DFT results

At the PBEsol level, RbIrS2 (rubidium iridium sulfide) (space group R3m) shows a minimum optical phonon frequency ω_min at the Γ point (imaginary modes negative) of 78.39 1/cm, a one-third of the trace of the high-frequency dielectric tensor of 9.016 and an orientationally averaged refractive index in the long-wavelength limit of 3.003.